Q: What does r2SCAN+rVV10 give for the reaction BuSH → SH* + C4H9* (BuSH = butanethiol) on bare TiN(100) (1.16 nm² cell)?
A: The C–S separation at the saddle point for the bond that breaks is 2.53 angstrom and the lower bound on the saddle-point imaginary frequency is 228 cm^-1.

Task: estimate the r2SCAN+rVV10 result for the reaction Et2S → C2H5S* + C2H5* (Et2S = diethyl sulfide) on W (110), bare (1.13 nm² of surface per supercell).
Answer: C–S separation at the saddle point for the bond that breaks 2.26 angstrom and lower bound on the saddle-point imaginary frequency 325 cm^-1